First-principles data

## Ir3Al4(0001) surface (space group R-3m, no. 166), 20.2 Å film
HSE06 results
D(E) averaged from about 0.2 eV below to about 0.2 eV above EF: 0.377 states/eV per atom